{"formula": "methylated a-SiO2 representing SiOCH, with surface densities of 2.8 nm⁻² for Si-CH3 and 1.4 nm⁻² for OH", "case": "reaction Mo(MeCp)(CO)2(NO) → Mo(MeCp)(CO)(NO)* + CO (Mo(MeCp)(CO)2(NO) = dicarbonyl(methylcyclopentadienyl)(nitrosyl)molybdenum), 1.45 nm² periodic slab, gas held at 10 Pa", "xc": "transition-state theory on ωB97M-V//r2SCAN+rVV10", "remark": "r2SCAN+rVV10 missed its lab check on sticking probabilities; from a constrained structure, not a true saddle; one patch of a glass that a learned potential made; the slab may have a lower form; with estimated vibrations", "log10[k(250 °C)/s⁻¹] for the adsorbed precursor state reacting": -4.1}
{"formula": "H2O/ZrN(100), clean surface", "case": "non-dissociative adsorption, θ = 0.73 nm⁻²", "xc": "rev-vdW-DF2", "remark": "the same calculation in r2SCAN+rVV10 missed its lab check; the program warned about an electronic state", "ΔE_ads (negative means binding) [eV]": -0.71}
{"formula": "clean Co(0001)", "case": "ordered monolayer of the phosphonic acid C8H19O3P (R-PO(OH)2 → RPO3* + H2, R = octyl)", "xc": "BEEF-vdW on rev-vdW-DF2 geometries", "remark": "this kind of calculation missed its lab check", "surface coverage that minimizes the energy per molecule (out of 3.17, 3.81 and 4.76) [molecules/nm²]": 4.76}
{"formula": "a-HfO2", "case": "reaction Hf-O + HCl → Hf-Cl + H-O of one molecule with one Hf-O bond, state: product, site: one 2.21 Å bond selected for low TS energy, attacked Hf neighbours: 7 O, leaving O neighbours: 3 Hf, angles to the bond at O: 93°, 122°", "xc": "r2SCAN+rVV10", "remark": "a learned potential made the glass; other bonds change too; the molecule falls apart with no barrier; the attacked bond doesn't fully break", "QTAIM charge of the attacked Hf center [e]": 2.64, "partial charge (Bader) on the leaving O [e]": -1.36, "atoms-in-molecules (AIM) net charge of the molecule's chlorine [e]": -0.70, "q_Bader(transferred H) [e]": 0.61}
{"formula": "amorphous InGaZnO4 (cooled at 270 K/ps)", "case": "In atom (bonded to 5 O; 2.97 Å from the defect) at an O vacancy holding one H (charge -1; as H on metal; the missing O was bonded to 2 In and 2 Ga; nearest metals Ga at 2.1 Å, In at 2.4 Å, Ga at 2.4 Å, In at 2.8 Å and In at 3.2 Å)", "xc": "LAK on r2SCAN geometries", "remark": "such values missed their lab check, which had only other elements; a learned potential made the glass; it may ionize in a larger cell; metals trap two of the electrons, and in HSE06 such forms are almost never as stable as charge +1; includes a lasting rearrangement of the glass", "C_Q (e²qQ/h) of ¹¹⁵In [MHz]": 224}
{"formula": "clean Ru(0001)", "case": "reaction Ru(acac)2(CO)2 → Ru(acac)2(CO)* + CO* (Ru(acac)2(CO)2 = bis(acetylacetonato)dicarbonylruthenium) at a full inhibitor layer of (dimethylamino)trimethylsilane (bound by SiMe3(NMe2) → SiC5H14N* + ½ H2; 1.9 per nm²), 1.57 nm² periodic slab, gas held at 10 Pa", "xc": "transition-state theory on optB88-vdW//r2SCAN+rVV10", "remark": "not checked against measurements; a lower path may exist; from a constrained structure, not a true saddle; the inhibitors move aside, over an unknown barrier; the top may be a constrained point on the way into the layer; with estimated vibrations", "Arrhenius activation energy at 250 °C, relative to the adsorbed state [eV]": 0.94, "log10[k(250 °C)/s⁻¹] for the adsorbed precursor state reacting": 4.7, "log10(k_−1/s⁻¹) for the reverse step at 250 °C": 1.7, "lg(rf / s⁻¹) per site, reverse reaction excluded, T = 250 °C": -0.3}
{"formula": "wurtzite InN", "sg": "P63mc", "case": "Ga on In's site, neutral, 1e20 defects/cm³, averaged over directions", "xc": "PBEsol (partly with r2SCAN force constants) + T-matrix and Boltzmann transport", "remark": "the same calculation in r2SCAN missed its lab check; the host's gap nearly or wholly closes in this functional", "decrease in the lattice contribution to the thermal conductivity at 300 K [%]": 35, "300 K thermal resistivity rise due to defects [m K/kW]": 4.8}
{"formula": "Si(110):H (1 H per top Si)", "case": "etch step (*Si)(*SiH)2SiH + CF2(g) → (*Si)(*SiH)SiH-CF2-*SiH (CF2 inserting into the Si-Si chain bond), lateral cell size: 1.25 nm²", "xc": "transition-state theory on HSE06-D3(BJ)//r2SCAN+rVV10", "remark": "r2SCAN+rVV10 missed its lab check on barriers", "log10 of the reaction rate per free site in s⁻¹ from the gas phase at 1 Torr and 25 °C": -6.6, "log10 of the reaction rate per free site in s⁻¹ from the gas phase at 1 Torr and 250 °C": -3.3, "log10 of the reaction rate per free site in s⁻¹ from the gas phase at 1 Torr and 600 °C": -1.3, "log₁₀[k(25 °C)/s⁻¹] for reaction from the adsorbed complex": 1.9}
{"formula": "Si dangling bond with two C back-bonds and one N back-bond near the nitridated SiO2/4H-SiC(11-20) interface", "case": "0.6 Å into the 4H-SiC from interface 1, total charge 0, reaction: Si-F + H2O → Si-OH + HF", "xc": "r2SCAN+rVV10", "remark": "one path at one site in one model; an end point may not be fully relaxed; not checked against measurements", "transition-state energy relative to the isolated neutral passivated site and gas-phase H2O [eV]": 1.24, "final-state energy EFS measured from the neutral passivated site and gas-phase H2O at infinite separation [eV]": 0.83}
{"formula": "niobium nitride", "sg": "P-6m2", "case": "vacancy-assisted aluminum migration, replacing nitrogen, paired with a vacancy on the N sublattice, rich limits from elemental solids or vacancy formation energy falling to zero, secondary compounds ignored", "xc": "PBEsol on r2SCAN geometries", "remark": "the same calculation in r2SCAN missed its lab check; an upper bound; diffusion in real samples may be far faster", "activation energy for diffusion including vacancy formation in the niobium-rich limit [eV]": 4.60, "activation energy for diffusion including vacancy formation in the nitrogen-rich limit [eV]": 7.26}
{"formula": "wurtzite zinc oxide", "sg": "P63mc", "case": "substitutional selenium on the oxygen site, charge state 0, 1×10²⁰ defects per cm³", "xc": "HSE06 (partly with r2SCAN force constants) + T-matrix and Boltzmann transport", "remark": "the same calculation in r2SCAN missed its lab check", "lattice thermal conductivity perpendicular to the c axis at 300 K [W/mK]": 34.3, "lattice thermal conductivity along the c axis at 300 K [W/mK]": 36.3}
{"formula": "wurtzite GaN alloyed with Ca and Nb at 33.3% and 16.7% of the cation sites, respectively", "case": "0 GPa, Ga24Ca16Nb8N48 quasirandom supercell, single configuration", "xc": "LDA", "remark": "the same calculation in HSE06 missed its lab check", "calculated electronic band gap (counting any defect levels) [eV]": 1.34}